Task: estimate the rev-vdW-DF2 result for a film, in (100) orientation, of Ti2RuSi2 (thickness: approx. 9 Å, indexing: ordered cell, substitution: Ta for outermost Ti).
Answer: work function 4.60 eV